DFT results

We ran r2SCAN+rVV10 on amorphous Si66Zr19La15 oxynitride with 35% N (remark: a learned potential made the glass) and found that its gravimetric density is 3.967 g cm⁻³, its Young's modulus E is 119 GPa, its avg. CN of cations is 4.94, its mean bond length is 1.999 Å and its energy of formation is -2.50 eV atom⁻¹. When melt-quenched amorphous Al<sub>0.74</sub>La<sub>0.19</sub>Zr<sub>0.07</sub>O<sub>0.8</sub>N<sub>0.49</sub> is calculated with r2SCAN+rVV10 (remark: a learned potential made the glass), the gravimetric density is 4.163 g cm⁻³, the Young's modulus E is 143 GPa, the avg. CN of cations is 4.77, the mean bond length is 2.056 Å and the energy of formation is -2.57 eV atom⁻¹. We ran r2SCAN+rVV10 on melt-quenched amorphous (Ta<sub>2</sub>O<sub>5</sub>)<sub>0.575</sub>(BaO)<sub>0.425</sub> (remark: a learned potential made the glass) and found that its gravimetric density is 7.194 g cm⁻³, its Young's modulus E is 73.8 GPa, its avg. CN of cations is 6.42, its mean bond length is 2.270 Å and its energy of formation is -3.17 eV atom⁻¹. When amorphous In79Hf15Sn6 oxide is calculated with r2SCAN+rVV10 (remark: a learned potential made the glass), the gravimetric density is 7.297 g cm⁻³, the Young's modulus E is 117 GPa, the avg. CN of cations is 5.83, the mean bond length is 2.152 Å and the energy of formation is -2.10 eV atom⁻¹. When melt-quenched amorphous Si<sub>0.57</sub>Sc<sub>0.29</sub>Al<sub>0.14</sub>O<sub>1.276</sub>N<sub>0.339</sub> is calculated with a learned potential, the specific mass is 2.916 g cm⁻³, the atomic density is 79.19 atoms/nm³ and the cation coordination number (average) is 4.515. We ran r2SCAN+rVV10 on melt-quenched amorphous As<sub>12</sub>Se<sub>88</sub> (at.%) (remark: a learned potential made the glass) and found that its gravimetric density is 4.247 g cm⁻³, its Young's modulus E is 12.1 GPa, its mean coordination number is 2.11, its mean bond length is 2.381 Å and its energy of formation is 0.0611 eV atom⁻¹. We ran r2SCAN+rVV10 on melt-quenched amorphous (SiO<sub>2</sub>)<sub>0.596</sub>(CaO)<sub>0.34</sub>(Y<sub>2</sub>O<sub>3</sub>)<sub>0.064</sub> (remark: a learned potential made the glass) and found that its gravimetric density is 3.040 g cm⁻³, its Young's modulus E is 79.6 GPa, its avg. CN of cations is 5.00, its mean bond length is 2.034 Å and its energy of formation is -3.24 eV atom⁻¹. We ran r2SCAN+rVV10 on melt-quenched amorphous (SiO<sub>2</sub>)<sub>0.85</sub>(CaO)<sub>0.15</sub> (remark: a learned potential made the glass) and found that its gravimetric density is 2.383 g cm⁻³, its Young's modulus E is 65.7 GPa, its avg. CN of cations is 4.25, its mean bond length is 1.785 Å and its energy of formation is -3.03 eV atom⁻¹. We ran r2SCAN+rVV10 on melt-quenched amorphous As<sub>13</sub>Se<sub>87</sub> (at.%) (remark: a learned potential made the glass) and found that its gravimetric density is 4.272 g cm⁻³, its Young's modulus E is 13.0 GPa, its mean coordination number is 2.13, its mean bond length is 2.382 Å and its energy of formation is 0.0554 eV atom⁻¹. When melt-quenched amorphous (SiO<sub>2</sub>)<sub>0.964</sub>(Al<sub>2</sub>O<sub>3</sub>)<sub>0.036</sub> is calculated with r2SCAN+rVV10 (remark: a learned potential made the glass), the gravimetric density is 2.275 g cm⁻³, the Young's modulus E is 72.2 GPa, the avg. CN of cations is 3.99, the mean bond length is 1.628 Å and the energy of formation is -2.96 eV atom⁻¹. When a-Co<sub>74</sub>B<sub>26</sub> (at.%) is calculated with r2SCAN (remark: a learned potential made the glass), the gravimetric density is 8.209 g cm⁻³, the mean coordination number is 12.1, the mean bond length is 2.367 Å and the energy of formation is 0.00613 eV atom⁻¹. We ran r2SCAN+rVV10 on melt-quenched amorphous Ge<sub>5</sub>Se<sub>19</sub>S<sub>76</sub> (at.%) (remark: a learned potential made the glass) and found that its gravimetric density is 2.526 g cm⁻³, its Young's modulus E is 9.32 GPa, its mean coordination number is 2.10, its mean bond length is 2.150 Å and its energy of formation is 0.0479 eV atom⁻¹. When melt-quenched amorphous (In<sub>2</sub>O<sub>3</sub>)<sub>0.293</sub>(SnO<sub>2</sub>)<sub>0.571</sub>(Ga<sub>2</sub>O<sub>3</sub>)<sub>0.136</sub> is calculated with r2SCAN+rVV10 (remark: a learned potential made the glass), the gravimetric density is 6.490 g cm⁻³, the Young's modulus E is 116 GPa, the avg. CN of cations is 5.57, the mean bond length is 2.079 Å and the energy of formation is -1.81 eV atom⁻¹. When amorphous Hf68Zr21Ti11 oxide is calculated with r2SCAN+rVV10 (remark: a learned potential made the glass), the gravimetric density is 8.014 g cm⁻³, the Young's modulus E is 135 GPa, the avg. CN of cations is 6.32, the mean bond length is 2.094 Å and the energy of formation is -3.66 eV atom⁻¹. When melt-quenched amorphous (In<sub>2</sub>O<sub>3</sub>)<sub>0.185</sub>(HfO<sub>2</sub>)<sub>0.358</sub>(SnO<sub>2</sub>)<sub>0.318</sub>(Al<sub>2</sub>O<sub>3</sub>)<sub>0.139</sub> is calculated with r2SCAN+rVV10 (remark: a learned potential made the glass), the gravimetric density is 7.003 g cm⁻³, the Young's modulus E is 139 GPa, the avg. CN of cations is 5.80, the mean bond length is 2.064 Å and the energy of formation is -2.62 eV atom⁻¹. When melt-quenched amorphous (Al<sub>2</sub>O<sub>3</sub>)<sub>0.269</sub>(La<sub>2</sub>O<sub>3</sub>)<sub>0.269</sub>(SiO<sub>2</sub>)<sub>0.462</sub> is calculated with r2SCAN+rVV10 (remark: a learned potential made the glass), the gravimetric density is 4.174 g cm⁻³, the Young's modulus E is 81.2 GPa, the avg. CN of cations is 5.12, the mean bond length is 2.088 Å and the energy of formation is -3.37 eV atom⁻¹.